Computed values

| compound | symmetry | theory | result |
|---|---|---|---|
| AuIn6Bi2 | P2/m | r2SCAN+rVV10 | bulk resistivity times mean free path along the axis where the product is largest 30.5 ×10⁻¹⁶ Ω m² |
| KUO2(CO3) | P63/mmc | r2SCAN+U | calculated bandgap 1.90 eV |
| Ti8GeSi7 | P-1 | DFT (r2SCAN) | ħω_p 2.26 eV; Fermi velocity vF (rms) 3.51 ×10⁵ m/s; ρλ 35.4 ×10⁻¹⁶ Ω m²; ωp,min 2.21 eV; ωp,max 2.29 eV; ρ × λ (best axis) 34.3 ×10⁻¹⁶ Ω m² |
| FeP4 | C2221 | DFT (r2SCAN) | electron effective mass 0.70 m₀ |
| Ba2PdTiO6 | Fm-3m | r2SCAN shifted to the HSE06 gap | refractive index in the long-wavelength limit 2.64; electronic part of the relative permittivity (εel) 6.99; refractive index n (λ = 589 nm) 3.13; E_onset (direct absorption, α = 1/μm) 2.13 eV; calculated excess of the optical onset over the energy gap 0.04 eV; E_onset (direct absorption, α = 10/μm) 2.48 eV |
| Mg16InAl12 | I-43m | DFT (r2SCAN) | interband imaginary permittivity ε″ at 0.5 eV 165; interband imaginary permittivity ε″ at 0.75 eV 111; interband imaginary permittivity ε″ at 1 eV 107; interband imaginary permittivity ε″ at 1.25 eV 84; interband imaginary permittivity ε″ at 1.5 eV 54; interband imaginary permittivity ε″ at 2 eV 23 |
| CaLa2Ag6 | P6/mmm | DFT (r2SCAN) | La quadrupolar coupling magnitude 22.4 MHz; highest La NQR frequency 4.81 MHz; Vzz at the Ag nucleus 9.86 ×10²¹ V/m²; quadrupole asymmetry parameter for silver 0.17 |
| Cs2Li2PbBr6 | C2/m | r2SCAN + spin-orbit coupling | energy separation of the spin-split valence bands 0.00 meV; VB spin-splitting coefficient α 0.00 eV Å; spin-orbit-induced spin splitting in the conduction band 0.00 meV; CB spin-splitting coefficient α 0.00 eV Å |
| Ba2YbNbO6 | Fm-3m | hybrid DFT (HSE06) | calculated Eg^dir 4.51 eV |
| Ag4Sn3Te8 | R-3m | r2SCAN+rVV10 | NN Ag–Te separation 2.70 angstrom; NN Ag–Ag separation 2.74 angstrom; NN Sn–Te separation 2.96 angstrom |
| Hf2TiPt | P4/mmm | DFT (r2SCAN) | bulk resistivity times mean free path along the axis where the product is largest 18.9 ×10⁻¹⁶ Ω m² |
| RuRh5 | P4/mmm | DFT (r2SCAN) | NN Ru–Rh separation 2.66 angstrom; NN Rh–Rh separation 2.68 angstrom |
| MoF5 | C2/c | r2SCAN+U+rVV10 | valence band effective density of states Nv at 300 K 1.2e+21 per cm³; spacing between the uppermost valence band and the next one of like spin 0.00 eV; splitting between the highest spin-up and highest spin-down valence states 2.48 eV |
| CsK2BAs2 | C2/c | r2SCAN+rVV10 | ΔEf -0.50 eV atom⁻¹ |
| Ni6AlB2 | Immm | DFT (r2SCAN) | Bader volume averaged over Ni sites 11.2 Å^3; Bader volume averaged over Al sites 4.7 Å^3; Bader volume averaged over B sites 7.1 Å^3 |
| Ti2Co2Cu2GaAl | P-4m2 | DFT (r2SCAN) | cell volume per atom 12.9 Å^3/atom |